Computed values

Q: What does r²SCAN give for orthorhombic TaW3Mo4Ru4Pt4 in Immm (biaxially strained by -1.5% in the (001) plane)?
A: The N(E) within ~0.4 eV of EF is 0.604 states/eV per atom and the mean in-plane stress σ∥ (positive = tensile) is -8.069 GPa.

Task: estimate the PET-OMat-S (machine-learned potential) result for WRhPtPd in P4mm.
Answer: enthalpy of formation -0.21 eV/atom

Q: What does r²SCAN give for orthorhombic Mg4SSe2Te in C222 (ε = +1.6% along [001], all other strain components zero)?
A: The calculated band gap is 2.88 eV.

When Kr (solid) is measured, the band gap is 11.6 eV (between occupied and unoccupied single-particle bands).
Q: What does r2SCAN+D4+SOC give for cubic Kr in Fm-3m?
A: The calculated band gap is 7.82 eV.

Task: estimate the r²SCAN result for KRbSe2O8F2 in P1 (-3% biaxial strain in the (010) plane, other dimensions held).
Answer: elastic strain energy 6.512 meV per atom and mean in-plane stress σ∥ (positive = tensile) -1.716 GPa

Q: What does PBEsol+SOC give for gamma-MnS (pressure: 2 GPa) (remark: not the ground state)?
A: The magnetization M is 2.39 μB/atom.

Q: What does PET-OMat-S (machine-learned potential) give for Nb3Co3Ge2Si in P-62m?
A: The min. optical phonon freq. at Γ (imag. as negative) is 66.66 1/cm.

Q: What does revTPSS give for monoclinic FePd2Ni intermetallic in P2/m (pressure: 12 GPa)?
A: The magnetization M is 1.09 μB/atom.

Task: estimate the r²SCAN result for rhombohedral magnesium lead selenide (MgPb5Se6) in R32.
Answer: calculated band gap 1.16 eV

Q: What does GGA-PBEsol give for tetragonal manganese cobalt indium nitride (MnCo2InN) in P4/mmm ([001] axis strained uniaxially by +0.8%)?
A: The calculated band gap is 0.00 eV.

Q: What does HSE give for beta-Ta2N ([1-100] axis strained uniaxially by +2.4%)?
A: The mean atomic volume is 13.3 Å³/atom.

Q: What does HISS give for orthorhombic Ni3Ag intermetallic in Pmm2 (remark: doubtful: the cell isn't fully relaxed)?
A: The calculated band gap is 0.00 eV.

Task: estimate the GFN1-xTB (tight binding) result for ZnGa2O4 spinel (biaxially strained by +1% in the (001) plane).
Answer: elastic strain energy 0.707 meV per atom and mean in-plane stress σ∥ (positive = tensile) 0.944 GPa

Q: What does rVV10 give for C10H10Fe in P21/c (at 3 GPa)?
A: The mean atomic volume is 7.7 Å³/atom.

Q: What does HSE06+D3 give for tetragonal CTe2 in P42/mnm (pressure: 1.5 GPa)?
A: The a-axis lattice constant is 6.613 angstrom, the c lattice constant is 4.436 angstrom, the ρ_calc is 4.575 g/cm³, the mean NN distance is 1.894 angstrom, the minimum first-shell coordination distance d_min of Te is 1.894 angstrom and the longest Te–neighbour distance in the first coordination sphere is 1.894 angstrom.

Q: What does GGA-PBEsol give for monoclinic MnNb4 intermetallic in C2/m?
A: The min. optical phonon freq. at Γ (imag. as negative) is 112.1 1/cm.

Q: What does GGA-PBEsol give for cubic VPtPdCu intermetallic in F-43m?
A: The min. optical phonon freq. at Γ (imag. as negative) is 110.7 1/cm.

Task: estimate the HSE12 result for Cu2CrSe4 in Ama2.
Answer: magnetization M 0.05 μB/atom

Task: estimate the r2SCAN+D3(BJ) result for tetragonal niobium telluride (Nb5Te2) in I4/mmm.
Answer: enthalpy of formation -0.28 eV/atom

Task: estimate the PET-MAD-S 1.6+D3(BJ) (machine-learned potential) result for Sn3Pt2S7Se3 in P3m1.
Answer: enthalpy of formation -0.52 eV/atom

Q: What does HSE06+D3 give for triclinic C28H26Si2 in P-1?
A: The calculated minimum direct band gap is 1.661 eV.

Task: estimate the MACE-MPA-0 (machine-learned potential) result for orthorhombic WIr2Co intermetallic in Ama2.
Answer: min. optical phonon freq. at Γ (imag. as negative) 90.28 1/cm

Q: What does HSE give for orthorhombic CoRh2Se2S2 in Imma?
A: The calculated band gap is 0.00 eV.

Q: What does v2-sregTM give for monoclinic Cs4BiSbO5 in Cm?
A: The calculated band gap is 2.83 eV.

Q: What does GGA-PBEsol give for Ca6Fe2O in Fm-3m?
A: The magnetization M is 0.46 μB/atom.

Q: What does DD-r2SCANH give for rhombohedral KGeP in R3m?
A: The calculated minimum direct band gap is 2.000 eV.

Task: estimate the WC result for monoclinic thallium telluride (TlTe2) in C2/m.
Answer: N(E) within ~0.2 eV of EF 0.188 states/eV per atom

Q: What does DD-PBE0 give for rhombohedral MgB2GeO6 in R-3 (pressure: 2 GPa)?
A: The calculated band gap is 8.02 eV.

Task: estimate the GGA-PBEsol result for cubic TaMo15 intermetallic in Pm-3m (biaxially strained by +1.5% in the (001) plane).
Answer: N(E) within ~0.4 eV of EF 0.612 states/eV per atom and mean in-plane stress σ∥ (positive = tensile) 7.928 GPa

Q: What does r²SCAN give for tetragonal Pb2GeO4 in I4/mmm (pressure: 16 GPa)?
A: The orientationally averaged effective hole mass (harmonic average) is 0.590 m_0.

Q: What does SG4 give for trigonal cadmium mercury zinc telluride (Cd4HgZnTe6) in P3m1?
A: The orientationally averaged effective hole mass (harmonic average) is 0.110 m_0, the G_VRH is 13.82 GPa, the modulus of elasticity (Hill average) is 37.36 GPa, the single-crystal elastic constant C11 is 60.42 GPa and the single-crystal elastic constant C12 is 34.13 GPa.

Task: estimate the mBEEF result for tetragonal manganese nitride (MnN) in I4/mmm.
Answer: calculated band gap 0.00 eV